r2SCAN+rVV10 with HSE06 band edges run on Pd(100) [Fm-3m] contact on MgTe2(100) [Pa-3] (remark: this method failed a lab check: a barrier's change between two metals on one substrate) finished: Φ_Bn = 1.20 eV, Φ_Bp = 0.55 eV
r2SCAN+rVV10 with HSE06 band edges run on P41212 TeO2(101) on P63/mmc WSe2(0001) finished: VBO (film − the substrate) = -1.90 eV, CBO (film − the substrate) = 0.81 eV
r²SCAN run on Cl interstitial at the interface between GeO2 and the Ge(001) substrate, sheet concentration of 1.55×10¹⁴ atoms/cm² (remark: another sort of site lies lower; a nearly equal site gives another shift; an idealized interface; this method failed its lab check) finished: interfacial segregation energy (Ge bulk reference) = -2.01 eV
r2SCAN+rVV10 with HSE06 band edges run on ZrH2(101) [I4/mmm] contact on CaGeN2(110) [I-42d] (remark: this method failed a lab check: a barrier's change between two metals on one substrate) finished: Φ_Bn = 2.07 eV, Φ_Bp = 1.94 eV
r2SCAN+rVV10 run on Na2Se(111) [Fm-3m]/CdSe(10-10) [P6_3mc] stack finished: separation work = 0.42 J m⁻², shortest nearest-neighbour distance across the interface = 2.78 Å, dipole potential step across the interface = -2.14 eV
r2SCAN+rVV10 run on Al(001)/Hf-terminated HfB2(0001) finished: ideal work of separation (W_sep) = 4.05 J m⁻², W_adh (upper limit 2 × metal surface energy) = 2.39 J m⁻², contact angle (CA) = 0 degrees, interfacial spacing d = 2.32 Å
r2SCAN+rVV10 with HSE06 band edges run on RuAl(110)/Zr-terminated CaZrO3(010) finished: Φ_Bn = 2.07 eV
r2SCAN+rVV10 run on Al(111) on TiSi2(010) (C49 structure) finished: ideal work of separation (W_sep) = 2.66 J m⁻², W_adh (upper limit 2 × metal surface energy) = 2.06 J m⁻², contact angle (CA) = 0 degrees, interfacial spacing d = 1.91 Å
r2SCAN+rVV10 run on ThIr5(0001) [P6/mmm]/Ti3O(0001) [P-31c] stack finished: separation work = 7.06 J m⁻², shortest nearest-neighbour distance across the interface = 2.59 Å, ΔΦ (film relative to the substrate) = 0.65 eV
r2SCAN+rVV10 with HSE06 band edges run on RuAl(111) [Pm-3m] contact on FeP2(010) [Pnnm] (remark: this method failed a lab check: a barrier's change between two metals on one substrate) finished: Φ_Bn = 0.41 eV, Φ_Bp = 1.21 eV
r2SCAN+rVV10 run on Pt(110) [Fm-3m]/MgGeP2(110) [I-42d] stack finished: shortest nearest-neighbour distance across the interface = 2.24 Å, dipole potential step across the interface = 0.85 eV
r2SCAN+rVV10 with HSE06 band edges run on BaSnF6(10-10) [R-3]/Ba3SiO5(001) [I4/mcm] interface finished: VBO (film − the substrate) = -6.04 eV, CBO (film − the substrate) = -3.23 eV
r2SCAN+rVV10 with HSE06 band edges run on Rh(001)/layered boron nitride-structured BN(0001) finished: Φ_Bn = 3.10 eV
r²SCAN run on Si in place of Al or Ga at the interface of Al0.25Ga0.75As on GaAs(001), 1.56×10¹⁴ per cm² finished: energy difference ΔE (Ga site in the bulk-like region of GaAs minus main interfacial site) = 0.00 eV, energy change on moving the impurity from the main interface site to the Ga site in the 7th atomic layer of GaAs = 0.00 eV, site energy for Ga-site substitution in the third atomic plane of GaAs (referenced to the main interfacial site) = 0.00 eV, total energy with the impurity replacing Ga in the first atomic layer of GaAs minus that with it at the main interface site = 0.00 eV, energy change on moving the impurity from the main interface site to the Ga site in the second atomic layer of Al0.25Ga0.75As = 0.03 eV, energy change on moving the impurity from the main interface site to the Al site in the second atomic layer of Al0.25Ga0.75As = 0.00 eV
r2SCAN with HSE06 band edges run on V3B2 on Ge(001) (remark: this method failed its lab check) finished: Φ_Bn = 0.54 eV, Φ_Bp = 0.11 eV
HSE06 with r2SCAN's spin-orbit shift run on In2Se3-oct/GaSe vdW heterojunction finished: calculated band gap E_g of the bottom layer = 2.983 eV, calculated band gap E_g of the top layer = 1.504 eV
r2SCAN+rVV10 run on Pd(111)/tungsten carbide-structured TaN(10−10) (remark: this method failed its lab check) finished: ideal work of separation (W_sep) = 2.53 J m⁻², W_adh (upper limit 2 × metal surface energy) = 2.53 J m⁻², contact angle (CA) = 70 degrees
r²SCAN run on In_Si at the Ti5Si3(0001)/Si(111) interface, sheet concentration of 1.95×10¹⁴ atoms/cm² (remark: another sort of site lies lower; the contact is strongly strained; an idealized interface; this method failed its lab check) finished: interfacial segregation energy (Si bulk reference) = -1.58 eV, segregation energy from bulk Ti5Si3 = -1.84 eV, partitioning energy (bulk Ti5Si3 minus bulk Si) = 0.26 eV
r2SCAN with HSE06 band edges run on HfSi2/InAlP2(001) stack (remark: this method failed a lab check: a barrier's change between two contacts on one III–V crystal; this method failed a lab check: a barrier's change between two nitrides or other such compounds on Si or Ge) finished: Φ_Bn = 1.15 eV, Φ_Bp = 1.08 eV
r2SCAN+rVV10 with HSE06 band edges run on PtS2(0001) [P-3m1]/CdS(10-10) [P6_3mc] interface finished: VBO (film − the substrate) = 0.52 eV, CBO (film − the substrate) = -0.47 eV
r2SCAN with hybrid band edges run on a-NdScO3/4H-SiC (remark: a learned potential made the glass; 4f levels left out) finished: valence band offset (hole barrier) = 1.981 eV
a dielectric-dependent hybrid+SOC run on BaTiO3/KSb0.25Ta0.75O3 on BaTiO3(001) finished: VBO (first layer − the second layer) = 0.522 eV, calculated band gap E_g of the first layer = 3.187 eV, calculated band gap E_g of the second layer = 4.095 eV
r2SCAN+rVV10 with HSE06 band edges run on AgInS2(110) [I-42d]/AlInAs2(112) [P-4m2] [zincblende (110)] interface, lattice match 2 (remark: not checked against measurements) finished: VBO (film − the substrate) = -0.81 eV, CBO (film − the substrate) = -0.75 eV
r2SCAN+rVV10 run on Pnma NiSi(011) on P63/mmc NiSb(10-10) finished: separation work = 2.36 J m⁻², shortest nearest-neighbour distance across the interface = 2.30 Å, ΔΦ (film relative to the substrate) = 0.03 eV